First-principles data

HfSiO₄ (P3̄m1), keeping the GeSiO₄ lattice
functional: PBE
remark: doubtful
average nearest-neighbor distance at the 4-coordinate Hf site: 1.806 Å